Calculated properties

[DFT (r2SCAN)] Fe2Ti2Ba2As4O in I4/mmm, tetragonal: density = 5.81 g/cm³
[DFT (r2SCAN)] BiAg3Se4 in C2/m, monoclinic: density = 7.57 g/cm³
[DFT (r2SCAN)] In3Au4MgSr2 in P-4m2, tetragonal: density = 8.89 g/cm³
[DFT (r2SCAN)] Ga9Ca3Ge2 in Immm, orthorhombic: density = 5.30 g/cm³